Calculated properties

zinc blende Zn$_{0.67}$Mg$_{0.33}$O doped with Ge on 4.17% of cation sites, charge-compensated by cation vacancies on 4.17% of cation sites, stress-free, one quasi-random Zn28Mg16Ge2O48 cell; r2SCAN+rVV10; volume per cation site 23.55 Å³
rock salt GaN with Ca on 8.33% of the cation sites and Nb on 4.17% of the cation sites, stress-free, one quasi-random Ga42Ca4Nb2N48 cell; r2SCAN+rVV10; volume per cation site 19.74 Å³
Li-In co-doped wurtzite ZnO with 16.7% Li and 16.7% In on the cation sites, stress-free, one quasi-random Zn32Li8In8O48 cell, lowest unconstrained path found for polarization reversal in 48 formula units; r2SCAN+rVV10; volume per cation site (at the transition state) 24.11 Å³; c/a ratio (at the transition state) 1.507; calculated band gap (at the transition state) 0.86 eV
Zn-Si co-doped wurtzite GaN with 16.7% Zn and 16.7% Si on the cation sites, (0001) film at +2% biaxial strain, one quasi-random Ga32Zn8Si8N48 cell, uniform polarization reversal through the layered hexagonal structure; r2SCAN+rVV10; volume per cation site (at the transition state) 21.53 Å³; c/a ratio (at the transition state) 1.502; calculated band gap (at the transition state) 1.83 eV
P42/nmc tetragonal HfO$_2$:C (1.56% of anion sites) with charge-compensating V_O (1.56% of O sites), stress-free, Hf32CO62 cell; r2SCAN+rVV10 (remark: the tetragonal cell is distorted, and is tetragonal only on average; the atoms moved further after the cell was relaxed, which leaves some stress); volume per cation site 33.06 Å³
Zn-Si co-doped wurtzite AlN with 16.7% Zn and 16.7% Si on the cation sites, (0001) film at -2% biaxial strain, one quasi-random Al32Zn8Si8N48 cell, uniform polarization reversal through the layered hexagonal structure; r2SCAN+rVV10; volume per cation site (at the transition state) 19.68 Å³; c/a ratio (at the transition state) 1.624; calculated band gap (at the transition state) 2.73 eV
Pca2₁ Hf$_{0.5}$Zr$_{0.5}$O$_2$:N (3.12% anion-site substitution, 1.56% of O sites vacant for charge compensation), clamped to the polar phase's (111) plane at +2% biaxial strain, in its own lowest orientation, one quasi-random Hf16Zr16O61N2 cell; r2SCAN+rVV10; volume per cation site 34.41 Å³; mean in-plane stress (positive if tensile) 6.9 GPa
Sr-Ti co-doped wurtzite AlN with 8.33% Sr and 8.33% Ti on the cation sites, stress-free, one quasi-random Al40Sr4Ti4N48 cell, lowest unconstrained path found for polarization reversal in 48 formula units; r2SCAN+rVV10; volume per cation site (at the transition state) 22.63 Å³; c/a ratio (at the transition state) 1.580; calculated band gap (at the transition state) 1.64 eV
GaN in the flat-layer P6_3/mmc-type hexagonal structure (planarity imposed), with Ca on 8.33% and Hf on 8.33% of cation sites, clamped to the wurtzite phase's (0001) plane at 0% biaxial strain, one quasi-random Ga40Ca4Hf4N48 cell; r2SCAN+rVV10; volume per cation site 23.03 Å³; c/a ratio 1.532; mean in-plane stress (positive if tensile) -17.5 GPa
layered hexagonal (held flat) AlN with Ca on 16.7% of the cation sites and Ti on 16.7% of the cation sites, clamped to the wurtzite phase's (0001) plane at -1% biaxial strain, one quasi-random Al32Ca8Ti8N48 cell; r2SCAN+rVV10; volume per cation site 20.58 Å³; c/a ratio 1.427; mean in-plane stress (positive if tensile) -31.6 GPa
Mg-doped polar orthorhombic Hf$_{0.5}$Zr$_{0.5}$O$_2$ (Pca2₁) with Mg on 6.25% of cation sites and charge-compensating vacancies on 3.12% of O sites, (001) film at -2% biaxial strain, one quasi-random Hf15Zr15Mg2O62 cell, lowest unconstrained path found for polarization reversal in 32 formula units; r2SCAN+rVV10; volume per cation site (at the transition state) 32.47 Å³; calculated band gap (at the transition state) 4.42 eV
Nd-doped polar orthorhombic ZrO$_2$ (Pca2₁) with Nd on 6.25% of cation sites and charge-compensating vacancies on 1.56% of O sites, clamped to the polar phase's (111) plane at +2% biaxial strain, in its own lowest orientation, one quasi-random Zr30Nd2O63 cell; r2SCAN+rVV10; volume per cation site 35.20 Å³; mean in-plane stress (positive if tensile) 5.7 GPa
wurtzite GaN with Zn on 8.33% of the cation sites and Ge on 8.33% of the cation sites, stress-free, one quasi-random Ga40Zn4Ge4N48 cell, lowest unconstrained path found for polarization reversal in 48 formula units; r2SCAN+rVV10; volume per cation site (at the transition state) 23.22 Å³; c/a ratio (at the transition state) 1.647; calculated band gap (at the transition state) 1.74 eV
Pca2₁ HfO$_2$:N (3.12% anion-site substitution, 1.56% of O sites vacant for charge compensation), clamped to the polar phase's (111) plane at 0% biaxial strain, in its own lowest orientation, Hf32O61N2 cell; r2SCAN+rVV10; volume per cation site 33.26 Å³; mean in-plane stress (positive if tensile) 0.5 GPa
Gd-doped polar orthorhombic Hf$_{0.5}$Zr$_{0.5}$O$_2$ (Pca2₁) with Gd on 12.5% of cation sites and charge-compensating vacancies on 3.12% of O sites, (111) film at 0% biaxial strain, one quasi-random Hf14Zr14Gd4O62 cell, uniform polarization reversal with oxygen crossing the cation planes, through Pbcm; r2SCAN+rVV10 (remark: 4f levels left out); volume per cation site (at the transition state) 34.01 Å³; calculated band gap (at the transition state) 3.77 eV
antipolar orthorhombic (Pbca) ZrO2 with Si on 6.25% of the cation sites and Ti on 6.25% of the cation sites, stress-free, one quasi-random Zr28Si2Ti2O64 cell; r2SCAN+rVV10; volume per cation site 32.89 Å³
(Y,Nb)-codoped HfO$_2$ in the non-polar Pbcn phase, with Y on 6.25% and Nb on 6.25% of cation sites, clamped to the polar phase's (001) plane at 0% biaxial strain, in its own lowest orientation, one quasi-random Hf28Y2Nb2O64 cell; r2SCAN+rVV10; volume per cation site 37.04 Å³; mean in-plane stress (positive if tensile) 4.8 GPa
wurtzite AlN with hafnium substituted on 6.25% of cation sites and a compensating cation-vacancy concentration of 2.08% of cation sites, (0001) film at -1% biaxial strain, one quasi-random Al44Hf3N48 cell, lowest unconstrained path found for polarization reversal in 48 formula units; r2SCAN+rVV10; volume per cation site (at the transition state) 21.37 Å³; c/a ratio (at the transition state) 1.645; calculated band gap (at the transition state) 3.07 eV
Gd-doped polar orthorhombic HfO$_2$ (Pca2₁) with Gd on 12.5% of cation sites and charge-compensating vacancies on 3.12% of O sites, (001) film at -2% biaxial strain, one quasi-random Hf28Gd4O62 cell, uniform polarization reversal through the tetragonal structure; r2SCAN+rVV10 (remark: 4f levels left out); volume per cation site (at the transition state) 33.04 Å³; calculated band gap (at the transition state) 4.48 eV
HfO$_2$:(Si,Ti) in the polar Pca2₁ phase, on 6.25% and 6.25% of cation sites respectively, stress-free, one quasi-random Hf28Si2Ti2O64 cell; r2SCAN+rVV10 (remark: the polar phase is strongly distorted); volume per cation site 33.05 Å³; mean polar displacement of the anions from their fluorite sites 0.155 Å
Sc-doped antipolar orthorhombic Pbca HfO$_2$ with 6.25% Sc on the cation sites and 1.56% charge-compensating O vacancies on the O sites, clamped to the polar phase's (001) plane at +1% biaxial strain, in its own lowest orientation, one quasi-random Hf30Sc2O63 cell; r2SCAN+rVV10; volume per cation site 33.18 Å³; mean in-plane stress (positive if tensile) 3.1 GPa
polar orthorhombic (Pca21) ZrO2 with Ga on 6.25% of the cation sites and compensating vacancies on 1.56% of the O sites, (111) film at +2% biaxial strain, one quasi-random Zr30Ga2O63 cell, lowest unconstrained path found for polarization reversal in 32 formula units; r2SCAN+rVV10 (remark: the saddle is unconfirmed); volume per cation site (at the transition state) 34.16 Å³; calculated band gap (at the transition state) 4.16 eV
non-polar orthorhombic (Pbcn) Hf0.75Zr0.25O2 with Si on 3.12% of the cation sites, stress-free, one quasi-random Hf23Zr8SiO64 cell; r2SCAN+rVV10; volume per cation site 35.96 Å³
Mg-doped polar orthorhombic HfO$_2$ (Pca2₁) with Mg on 6.25% of cation sites and charge-compensating vacancies on 3.12% of O sites, (001) film at -2% biaxial strain, one quasi-random Hf30Mg2O62 cell, uniform polarization reversal with oxygen crossing the cation planes, through Pbcm; r2SCAN+rVV10; volume per cation site (at the transition state) 32.03 Å³; calculated band gap (at the transition state) 3.72 eV